Task: estimate the DFT (r2SCAN) result for beryllium interstitial at the Ga-core 90-degree Shockley partial in GaAs (gallium monoarsenide) [F-43m, No. 216] (Burgers vector 1/6⟨112⟩, line along ⟨110⟩, glide plane (111), core structure: glide set, with the double-period reconstruction, one defect per 16.0 Å of line) (remark: this method missed its lab check in Si; includes the potential of a charged line, which depends on the cell).
Answer: defect–dislocation interaction energy at defect charge q = +2, with attraction counted as positive 1.44 eV

Task: estimate the r²SCAN+rVV10 result for the reaction La-O + CH3OH → La-OCH3 + H-O of one molecule with one La-O bond in amorphous La2Si2O7 (at one 2.64 Å bond picked as typical, with the attacked La bonded to 8 O, and the leaving O to 1 Si and 3 La at angles of 94°, 98° and 113° to the bond, at the transition state) (remark: a learned potential made the glass; other bonds change too).
Answer: imaginary frequency (rest of the glass fixed) 482 cm⁻¹, internuclear distance r between the attacked lanthanum and the leaving oxygen 3.06 Å, La(attacked)–O(molecule) distance 2.59 Å, distance between the O of the molecule and the transferred H 2.13 Å and O(leaving)–H(transferred) distance 0.97 Å

Task: estimate the LAK on r²SCAN geometries result for a Ga atom (with a share of the trapped electrons; neighbours O at 1.85, 1.85 and 2.03 Å; nearest metal Ga at 2.49 Å; 1.55 Å from the defect) at an O vacancy holding one H (charge -1; as H on metal; the missing O was bonded to 2 Ga and 1 Zn; nearest metals Ga at 1.5 Å, Ga at 1.5 Å, Zn at 2.0 Å, Zn at 3.8 Å and In at 3.8 Å) in InGaZnO4 in the amorphous phase (remark: such values missed their lab check; a learned potential made the glass; metals trap two of the electrons, and in HSE06 such forms are almost never as stable as charge +1; the sign means little, as η is near 1).
Answer: ⁷¹Ga quadrupole coupling constant (C_Q) 32.3 MHz and asymmetry parameter η of the electric field gradient tensor 0.98

Task: estimate the RPBE result for Ge at the Σ7 (0001) twist grain boundary in hcp Ru (one solute atom per 1.33 nm²) (remark: only its sign in r2SCAN was checked against measurements).
Answer: Rice-Wang strengthening energy per solute atom (positive = strengthening, negative = embrittling), solute in its most stable site on either fracture surface -0.92 eV

Task: estimate the ωB97M-V//ωB97X-D3(BJ) result for the gas-phase dissociative electron attachment e⁻ + S(OiPr)2 → S(OiPr) + OiPr⁻ (remark: not checked against measurements).
Answer: minimum energy thermochemically required for the reaction at 0 K 1.05 eV

Task: estimate the rev-vdW-DF2 result for cod dissociation from adsorbed Pt(CH3)2(cod) on Pt(111) (cod: 1,5-cyclooctadiene) (remark: this method missed its lab check; it probably has a faster way to split; no saddle, and the path may rise further).
Answer: E_max(proposed path) − E(adsorbed reactant) 0.33 eV and top of the proposed energy profile, with the gas-phase reactant as the zero of energy -1.78 eV

Q: What does LAK + Landauer transport give for Ti at the Σ9 (221)[1-10] symmetric tilt boundary in body-centred cubic W (substitutional solute on the W site, 1.11 atoms nm⁻²) (remark: the same calculation in r2SCAN missed its lab check on pure metals' clean boundaries; may not be converged)?
A: The change in specific resistance relative to the clean grain boundary is 0.020 fΩ m², the resistance-area product is 2.19 fΩ m², the average reflection probability R is 61.4 % and the Landauer conductance per unit cross-sectional area is 0.2796 ×10¹⁵ S/m².

Task: estimate the HSE06 ΔSCF on r²SCAN+rVV10 geometries result for a surface Si atom (bonded to 3 N, and to N of the adsorbate; 0.3 Å below the adsorbate-free surface's top heavy atom; one of 2 alike) beside intact adsorbed SiH(NMe2)3 on pristine β-Si3N4(0001) (adsorbed at a surface density of 0.67 × 10¹⁴ per cm²) (remark: its lab check passed, but had no case like this; the surface is metastable, as it has a lower form; at best metastable, as a reacted form is lower).
Answer: Si 2p3/2 BE (vs. E_vac of the adsorbate-free surface, one-point calibration to experiment) 106.94 eV and Si 2p3/2 BE shift from the substrate signal 0.13 eV

Q: What does r²SCAN+rVV10//rev-vdW-DF2 give for the reaction Al(MeCp)Cl* → AlCl* + (MeCp)* on Al-terminated D023-ZrAl3(110) (remark: the same calculation in rev-vdW-DF2 missed its lab check)?
A: The activation energy (Ea) relative to the adsorbed reactant state is 0.46 eV.

Q: What does HISS give for an Os-for-Ti substitution (Os(Ti)) in tetragonal strontium titanium trioxide [I4/mcm, No. 140] (total magnetic moment 1 μB for q = +3 and 2 μB for q = +2) (remark: depends on the cell's size; may include a distortion of the host itself; such values missed their lab check)?
A: The Franck–Condon energy EFC in final charge state +3, from the ground-state geometry of initial charge state +2 is 0.91 eV, the Huang–Rhys factor S for relaxation in charge state +3 from the geometry of charge state +2 is 16, the 1D effective phonon energy ħΩ, charge +3, +3/+2 CCD is 47 meV, the Franck–Condon energy EFC in final charge state +2, from the ground-state geometry of initial charge state +3 is 0.95 eV, the Huang–Rhys factor S for relaxation in charge state +2 from the geometry of charge state +3 is 17 and the 1D effective phonon energy ħΩ, charge +2, +3/+2 CCD is 47 meV.

Task: estimate the DFT (r2SCAN) result for W solute atom at an Au lattice site, coherent TB on (111), in Au (gold) [Fm-3m, No. 225] (remark: not checked against measurements).
Answer: E_seg at the site nearest the fault plane, negative for binding 0.084 eV and segregation energy at the lowest-energy site near the fault (negative = bound) 0.035 eV

Task: estimate the rev-vdW-DF2 result for adsorbed CO on CoAl(110) (mixed Al/Co termination, AlCl precoverage 6.6 nm⁻²) (0.91 nm² surface supercell) (remark: this method missed its lab check on clean surfaces).
Answer: adsorption energy (negative values indicate binding) -2.19 eV and adsorption energy relative to that on the clean surface (positive = destabilized) 0.11 eV

Task: estimate the RPBE//r²SCAN+rVV10 result for the etch step (*O)3Si(OSi(CH3)3) + HF(g) + H2O(g) → (*O)2SiF(OSi(CH3)3) + *OH + H2O(g) (HF breaking the Si-O back bond, with H2O as the proton's relay) on amorphous SiO2 with 2.1 OSiMe3 and 2.1 OH per nm² (at the Si that starts bonded to O at 1.59, O at 1.61, O at 1.65 and O at 1.65 Å, whose 1.61 Å bond breaks, 1.45 nm² cell) (remark: r2SCAN+rVV10 missed its lab check on barriers; a better way to the gas may need less; one patch of a glass that a learned potential made; one site of one small amorphous model; the saddle covers only part of the step).
Answer: largest forward energy span between any two states of the reaction profile, including desorption 1.55 eV

Q: What does DFT (r2SCAN) give for an In atom (bonded to 5 O; 3.69 Å from the defect) at an O vacancy holding two H (charge +2; as one H on metal and a hydroxyl; the missing O was bonded to 3 In and 1 Ga; nearest metals In at 2.1 Å, In at 2.2 Å, Ga at 2.4 Å, In at 2.4 Å and Ga at 3.7 Å) in amorphous In-Ga-Zn-O (In:Ga:Zn = 3:2:1) (remark: such values missed their lab check, which had only other elements; a learned potential made the glass)?
A: The ¹¹⁵In quadrupolar coupling constant C_Q is 314 MHz and the asymmetry parameter η of the electric field gradient tensor is 0.36.

Q: What does hybrid DFT (HSE06) give for H interstitial near the interface of SiO2 on the (0001) and (000-1) faces of 4H-SiC, model 3 (3.1 Å into a-SiO2 from interface 1 (Si-face 4H-SiC(0001)/SiO2), coordinated by 1 O in charge state +1, by 1 Si in charge state -1) (remark: one site in one model)?
A: The net spin polarization N↑ − N↓ in charge state -1 is 0.00 μB, the shortest bond length of the H atom, to Si, charge state -1 is 1.450 Å and the intrinsic atomic orbital (IAO) partial charge of H in charge state -1 is -0.18 e.

Task: estimate the TASK result for an interstitial H atom near the interface of a SiO2 layer on Si(111) (distance to interface 2 = 0.8 Å, in a-SiO2, CN(O) = 1 at q = +1, CN(Si) = 1 at q = -1) (remark: one site in one model; a metastable level in HSE06; its rebonding leaves an atom further out short of a bond; the same calculation in HSE06 missed its lab check).
Answer: energy of the +1/0 charge transition level above the valence-band maximum of silicon 0.17 eV and energy of the 0/-1 charge transition level above the valence-band maximum of silicon 0.44 eV